DFT results

DFT-r2SCAN run on Sc2NiSi6 [Cmmm], (100) surface, no spin finished: surface formation energy = 1.44 J m⁻²
DFT-r2SCAN run on triclinic Sr7BeTa32O88 [#1] finished: formation enthalpy = -3.19 eV atom⁻¹
DFT-r2SCAN run on cubic Zr6Pd16Ge7 [#225] finished: G-modulus = 63 GPa, Young modulus = 169 GPa
DFT-r2SCAN run on cubic LaCu3Ti4O12 [#204], neutral oxygen vacancy, O-rich chemical potentials finished: defect formation enthalpy ΔHf = 4.15 eV